rev-vdW-DF2 gives Cl atom transfer from adsorbed NiCl2 to the Al-terminated Ni2Al3(10-11) surface, leaving NiCl* (remark: this method missed its lab check; it probably has a faster way to split) an activation energy from the adsorbed reactant of 0.12 eV and an ETS relative to the gas-phase reactant of -5.39 eV. r2SCAN+rVV10 gives a vacuum-separated ZrO2 (100) slab containing 6 cation planes and constructed from the non-centrosymmetric orthorhombic structure (space group Pca2_1) (polar axis c, 1×2 cell, bare, doped with 1 Ta for Zr and 1 N for O per 51 Å² cell, dopants in the outermost cation layer) (remark: not checked against measurements) a solution energy, taking up monoclinic TaON and giving off monoclinic ZrO2 of -0.026 eV per Ta and a change in vacuum-level offset upon doping (face nearer the dopants minus far face) of -0.28 eV. r2SCAN gives AgSbP2S6 monolayer, CuInP2S6 structure type (relaxed from a polar start) (remark: the same calculation in r2SCAN+rVV10 missed its lab check; it has no polar well) a mobile-ion displacement above the layer middle of 0.003 Å. r2SCAN gives B_i in Ta2C (P-3m1, No. 164) (most stable site, B next to 6 Ta and 2 C) a lowest of the three local vibrational mode energies of B (host atoms fixed) of 84 meV, an energy quantum of the second-highest of the three localised boron vibrations with the host held fixed of 84 meV and a vibrational quantum hν of B in a rigid host (stiffest of three modes) of 90 meV. r2SCAN+rVV10 predicts that a C atom (in C8H26N4Zr; bonded to 3 H and N; one of 8 alike) of reacted Zr(NMe2)4 (turned into C8H26N4Zr (with H2 from the slab, on O)) on hydroxylated monoclinic HfO2(001), with 7.6 bridging OH per nm² (coverage 0.95 per nm²) (remark: other products may be lower) has a shortest C–H bond length of 1.09 Å, a maximum bond distance r_max(C–H) of 1.10 Å, a d_C-N of 1.47 Å and a z − z(top heavy atom of the adsorbate-free surface) of 3.1 Å. LAK on r2SCAN geometries predicts that an In atom (bonded to 5 O; 3.93 Å from the defect) at an O vacancy with one H 4.2 Å away (charge -1; as H on metal; the missing O was bonded to 1 In and 3 Zn; the metals nearest to the vacant site are Ga at 1.5 Å, In at 1.8 Å, Zn at 2.5 Å, Zn at 2.6 Å and Zn at 3.3 Å) in amorphous indium gallium zinc oxide with an atomic ratio of In:Ga:Zn = 1:1:4 (remark: such values missed their lab check, which had only other elements; a learned potential made the glass; metals trap two of the electrons, and in HSE06 such forms are almost never as stable as charge +1) has a nuclear quadrupole interaction constant C_Q(¹¹⁵In) of -176 MHz. r2SCAN with HSE06 band edges gives Rh on Dy's site in Dy2O3 (Ia-3) (on the 8a site with 6 O neighbours at a mean 2.28 Å) (remark: such peaks were too low in GaN) a PL peak position for radiative electron capture by the +1 charge state of 2.73 eV. PW6B95-D3(BJ)//ωB97X-D3(BJ) (ωB97X-V for some structures) predicts that gas-phase abstraction from RuCl2(CO)3 by CH3 to form RuCl(CO)3 and CH3Cl (remark: the same calculation in ωB97M-V missed its lab check on activation energies) has an activation enthalpy at 298 K relative to the separated reactants on the doublet surface of 9.1 kJ/mol. r2SCAN on HSE06 geometries gives the Al_Si–N_O complex in zircon-type HfSiO4 (charge +3, spin 1/2, about C1 symmetry, nucleus: Hf with 8 O at 2.07 to 2.64 Å, 3.44 Å from the atom with the most spin) a net spin within the atom's Voronoi cell of 0.013 electrons. HISS gives H_i near the Al2O3/Al0.25Ga0.75N(0001) interface (5.1 Å into the amorphous Al2O3 from interface 1, the Ga face, (0001), of Al0.25Ga0.75N against Al2O3, bonded to 1 O at charge +1, bonded to 2 Al at charge -1) (remark: one site in one model; one charge is only metastable; the H stays a proton, with its electrons on the stack's own atoms; the same calculation in HSE06 missed its lab check) a +1/0 trap level above the Al0.25Ga0.75N valence band edge of 5.55 eV. HSE06 predicts that a trivalent silicon center bonded to one Si and two O atoms near the interface in SiO2-covered Si0.75Ge0.25(110) strained to match Si (1.4 Å into the amorphous SiO2 from interface 1, total charge 0, reaction: Si-H + NH3 → Si-NH2 + H2) (remark: one path at one site in one model; an end point may not be fully relaxed; more than one step, with one saddle converged; the path dips below its start; not checked against measurements) has a forward activation energy of 0.78 eV. rev-vdW-DF2 predicts that the transition state for diffusion of S into the Si-terminated MnP-type RhSi(011) surface (axes b < a < c, 1.3 S atoms/nm², between its most stable site up to 2.15 Å deep and that 2.15 to 4.3 Å deep) (remark: a whole plane shifted sideways, so it may depend on the slab's size; the saddle leads to a state with a displaced host atom) has a maximal displacement magnitude among host atoms of 2.07 Å and an E_strain(host) of 5.53 eV. HISS predicts that near-interfacial oxygen vacancy in the HfO2/GaN(0001) system (2.1 Å into the amorphous HfO2 from interface 2, the N face, (000-1), of GaN against HfO2, at a site bonded to 3 Hf) (remark: one site in one model; shallow levels aren't counted; a lower structure may be missing) has a lowest-energy charge state with the Fermi level at the GaN valence band edge of 2 e and a stable charge state at the CBM of GaN of 0.00 e. LAK on r2SCAN geometries predicts that a hydroxyl's H at an O vacancy holding two H (charge +2) in amorphous indium gallium zinc oxide with an atomic ratio of In:Ga:Zn = 3:1:1 (remark: such values missed their lab check, which had only other elements; a learned potential made the glass; some sites include a lasting rearrangement of the glass) has an absolute ²H quadrupole coupling constant C_Q, averaged over 8 sites of 0.242 MHz, a ²H C_Q magnitude (min. of 8 sites) of 0.202 MHz, a highest absolute value of C_Q(²H) across 8 sites of 0.286 MHz and a spread (1 s.d.) in the absolute value of the nuclear quadrupole coupling constant C_Q of ²H among 8 sites of 0.033 MHz. ωB97X-D3(BJ) predicts that the gas-phase silylation SiH(N(CH3)2)3 + Si2H6 → CH3N(CH3)SiH(SiH3)N(CH3)CH3 + SiH3N(CH3)2 has a Si-Si distance (new bond in the first product) of 2.34 Å, a Si-Si Mayer bond order (new bond in the first product) of 0.93, a reaction-centre Si charge in the first product by Hirshfeld partitioning of 0.31 e, a Si-N bond length in the second product (bond formed by the reaction) of 1.72 Å, a MBO of the newly formed Si–N bond in product 2 of 1.11 and a Hirshfeld charge on Si in the second product of 0.34 e. ωB97M-V/C-PCM//B3LYP-D4 gives Si-N bond breaking by aqueous N(CH3)4⁺/OH⁻ etchant in the Si nitride model cluster Si(OH)2F-NHSiH3 (3 further explicit waters, etchant at 1 mol/L, its parts already together, associative path) (remark: this method missed its lab check; in ωB97M-V/SMD it lies below a neighboring minimum, so is no barrier from that side) a TS3 free energy referenced to the free reactants (H transfer, 25 °C) of -3.9 kJ/mol. ωB97M-V/SMD//B3LYP-D4 predicts that the wet-etch reaction in which liquid water breaks the Si-Si bond of silicon modeled as a Si(OH)3-SiF3 cluster (3 further explicit waters, in pure water, associative path) (remark: this method missed its lab check) has a G(reactant complex) − G(separated reactants) at 25 °C of 4.5 kJ/mol, a Gibbs energy of activation Δ‡G for TS1 measured from the isolated reactants (formation of the Si-O bond, 25 °C) of 28.3 kJ/mol, a free energy of intermediate 1 (adduct) at 25 °C with respect to the separated reactants of 24.8 kJ/mol, a G(TS2) − G(separated reactants) for Si–Si cleavage with H transfer at 25 °C of 50.6 kJ/mol, a relative Gibbs energy ΔG of INT2 (bond cleaved, incoming group bound to the central atom, 25 °C, separated reactants as zero) of 10.2 kJ/mol and a TS3 free energy referenced to the free reactants (H transfer, 25 °C) of 11.2 kJ/mol. r2SCAN on HSE06 geometries predicts that a vanadium atom occupying an In lattice site in bixbyite In2O3 (charge 0, spin 1, on the In site with 6 O at a mean 2.19 Å, about C2 symmetry, nucleus: In with 6 O at 2.12 to 2.25 Å, 3.35 Å from the atom with the most spin, mean of 2 alike) (remark: the isotropic part lacks core polarization) has a ¹¹⁵In isotropic hyperfine constant of 62.7 MHz and a ¹¹⁵In dipolar hyperfine coupling T (A∥ = A_iso + 2T) of 0.77 MHz. HSE06 on r2SCAN geometries gives a Ga atom (bonded to 5 O; 3.44 Å from the defect) at an O vacancy (charge 0; the missing O was bonded to 1 In, 1 Ga and 1 Zn; nearest metals In at 2.3 Å, Zn at 2.3 Å, Ga at 2.6 Å, Ga at 2.6 Å and Zn at 3.2 Å) in amorphous indium gallium zinc oxide with an atomic ratio of In:Ga:Zn = 1:4:1 (remark: such values missed their lab check; a learned potential made the glass; it may ionize in a larger cell; includes a lasting rearrangement of the glass) a ⁷¹Ga quadrupole coupling C_Q (eQV_zz/h) of -18.0 MHz. HSE06 gives the Cu_Zn–V_O complex in ZnO (net spin 1 μB at charge +2 and 0 μB at charge +1) a mass-weighted structural difference ΔQ = (Σ mi ΔR_i²)^½ between charge states +2 and +1 of 2.62 amu^½ Å and a largest shift in atomic position between the relaxed +2 and +1 charge states of 0.22 Å. rev-vdW-DF2 predicts that the reaction MoO2(acac)2* → MoO2(acac)* + acac* on Mo(321) precovered with 5.4 CO per nm² (1.67 nm² cell, acac: acetylacetonate) (remark: the surface itself rearranges; the layer rearranges into a higher form than its reference, and a lower one may exist; DFT didn't follow the whole path) has a length of the breaking Mo-O bond in the transition state of 2.07 Å, an absolute value of the transition-state imaginary frequency, frozen slab of 40 cm-1, a transition-state net Bader charge of the adsorbate of -2.09 e and a zero-point energy correction to the forward activation energy of 0.05 eV. r2SCAN + T-matrix and Boltzmann transport predicts that Al on C's site in 4H-SiC (P63mc) (4H polytype, hexagonal (h) C site, charge +3, 2 unpaired electrons, Al relaxed off the site, like an interstitial beside a vacancy, no free-carrier scattering, 1e20 defects/cm³, averaged over directions) (remark: this method missed its lab check on dopants that give free carriers; the defect's scattering is probably a little low; leaves out scattering by the defect's spin or reorientation) has a κph at T = 200 K of 258 W/m·K, a κph at T = 400 K of 114 W/m·K and a κph at T = 600 K of 79.1 W/m·K. r2SCAN-D4/SMD//B3LYP-D4 predicts that the breaking of the In-O bond in a cluster model of In2O3, In(OH)F(H2O)-OIn(OH)2(H2O), on reaction with F⁻ in the aqueous phase (3 further explicit waters, etchant at 1 mol/L, a path on which the metal first binds the new group) (remark: this method missed its lab check; includes the metal's uptake of water; the metal may hold too few waters; forms with a further bridge, which can be much lower, were left out) has a G(reactant complex) − G(separated reactants) at 25 °C of -65.0 kJ/mol and a product-complex free energy at 25 °C, referenced to the free reactants of -39.8 kJ/mol. binary-encounter-Bethe (BEB) theory on G0W0 levels//ωB97X-D3(BJ) gives gaseous TaF5(SMe2) (name: (dimethyl sulfide)pentafluorotantalum) (remark: not checked against measurements) an electron collisional ionisation rate coefficient in a Maxwellian plasma with kT_e = 2 eV of 1.4e-16 m³/s, an electron collisional ionisation rate coefficient in a Maxwellian plasma with kT_e = 3 eV of 1.6e-15 m³/s, an electron collisional ionisation rate coefficient in a Maxwellian plasma with kT_e = 5 eV of 1.4e-14 m³/s and an electron collisional ionisation rate coefficient in a Maxwellian plasma with kT_e = 10 eV of 9.7e-14 m³/s. HSE06 predicts that Os_Al in AlN (charge +3, spin 1, about C3v symmetry, nucleus: Al with 4 N at 1.84 to 2.03 Å, 3.1 Å from the atom with the most spin, mean of 3 alike) (remark: the isotropic part lacks core polarization) has an isotropic hyperfine parameter a for ²⁷Al of 8.79 MHz and a b(²⁷Al) = (A∥ − A_iso)/2 of 1.75 MHz. transition-state theory with Eckart tunneling on r2SCAN-D4//ωB97X-D3(BJ) gives the vapor-phase conversion of SiF2(CH3)2 and Al(CH3)3 into SiF(CH3)3 and Al(CH3)2F by exchange of ligands (remark: not checked against measurements) a log10 of the bimolecular rate constant in cm³/(molecule·s) at 100 °C (high-pressure limit) of -23.0, a log10 of the bimolecular rate constant in cm³/(molecule·s) at 200 °C (high-pressure limit) of -21.4, a log10 of the bimolecular rate constant in cm³/(molecule·s) at 300 °C (high-pressure limit) of -20.3 and a log10 of the bimolecular rate constant in cm³/(molecule·s) at 400 °C (high-pressure limit) of -19.5. r2SCAN gives a single interstitial Ir atom in a-La2Si2O7 (charge 0, mean over cells' lowest sites) (remark: a learned potential made the glass) an Ir Bader charge of -0.03 e and a total spin moment M_tot of 1 μ_B. RPBE//r2SCAN+rVV10 gives the reaction O-Ta(NtBu)(NEt2)2* + H2O → O-Ta(NtBu)(NEt2)(OH)* + HNEt2 (co-reactant's ligand exchange; following O-H* + Ta(NtBu)(NEt2)3 → O-Ta(NtBu)(NEt2)2* + HNEt2; the grafted Ta is bonded to one O and one OH of the surface) on hydroxylated hexagonal La2O3(0001) surface with 10.0 OH/nm² (1.20 nm² cell) (remark: r2SCAN+rVV10 missed its lab check on barriers; the barrier may be largely the molecule's release from another site) an energy barrier measured from the adsorbed state of 0.46 eV, a ΔE‡ measured from the infinitely separated reactants of 0.25 eV, a backward barrier from the adsorbed products of 0.39 eV and an energetic span of the reaction path, desorption included (largest rise from any state to a later one) of 0.46 eV. PBEsol gives Bi/Sc co-doped BaTiO3 perovskite (2 Bi replacing Ba and 2 Sc replacing Ti per 8 f.u.) (one quasi-random cell, stress-free, space group Cm, pseudocubic axes a ≤ b ≤ c) (remark: not checked against measurements; the cell is polar, so this may be a frozen ferroelectric's response; includes local shifts around the defects) an ionic polarization P_ion (nominal charges) of 40.6 μC/cm². HISS predicts that O interstitial in amorphous In-Ga-O (In:Ga = 1:2) (remark: a learned potential made the glass; not checked against measurements; it may sooner change its charge at some sites; a lower hop is often missed) has a standard deviation over sites of the lowest single-hop barrier (charge -2, the spare oxide ion moves on) of 0.37 eV. r2SCAN predicts that the (111) surface of CuBe (Pm-3m, No. 221) (15.4 Å slab, relaxed in the 1×1 cell, cut between atomic planes 0.77 Å apart, with Cu outermost on one side and Be on the other, on the side cut with Be outermost, for the Cu atom 0.62 Å below the outermost atom) has an atomic displacement along the outward surface normal from the bulk-truncated position of -0.09 Å, an in-plane displacement from the bulk position of 0.00 Å, a net Bader charge of -2.28 e and a minimum Cu-Be distance of 2.226 Å. LAK + Landauer transport gives Zn at the Σ9 (114)[1-10] symmetric tilt grain boundary in fcc Rh (substituting for Rh, 3.26 solute atoms per nm²) (remark: the same calculation in r2SCAN missed its lab check on pure metals' clean boundaries; may not be converged) an excess specific resistance relative to the clean boundary of 0.18 fΩ m², a specific resistance (resistance × area) of 0.579 fΩ m², an average electron reflection coefficient of 58.0 % and a specific Landauer conductance (per unit area) of 1.003 ×10¹⁵ S/m².